DFT results

* MgCd3Hg3S7 [Cm]: HSE06 hybrid DFT (remark: doubtful: it includes the strain energy of another functional's geometry) formation energy -0.67 eV per atom
* RhCu4Zn5 [P4/mmm]: PET-MAD-S 1.6 (machine-learned potential) formation energy -0.20 eV per atom
* ordered Sc3Sn0.5Ge0.5S2 [C2/m]: DFT (PBEsol) formation energy -1.56 eV per atom
* RuPt [P4/mmm]: PET-OMat-S (machine-learned potential) formation energy 0.08 eV per atom
* TiCoGe [Pnma]: DFT-LDA (remark: doubtful: it includes the strain energy of another functional's geometry) formation energy -0.65 eV per atom
* Ta3WN4 [C2]: MACE-MPA-0 (machine-learned potential) formation energy -0.80 eV per atom
* InVSe2 [P-6m2]: DFT-LDA (remark: doubtful: it includes the strain energy of another functional's geometry) formation energy -0.62 eV per atom
* InGeTe3 [P-31m], 2D sheet, 1-layer: SG4 (remark: doubtful: it includes the strain energy of another functional's geometry) formation energy -0.13 eV per atom
* Al2Si2O7 [C2/m]: r2SCAN+D3(BJ) formation energy -3.11 eV per atom; vs lab value: Al2Si2O7 (metakaolinite): formation enthalpy -3341 kJ/mol (298 K)
* GdNiGa [P-62m]: DFT (PBEsol) formation energy -0.64 eV per atom
* ordered RuSi0.125Ge0.875 [R3]: DFT (PBEsol) formation energy -0.36 eV per atom
* Si3C2 [Imm2]: MS2 (remark: doubtful: it includes the strain energy of another functional's geometry) formation energy 0.00 eV per atom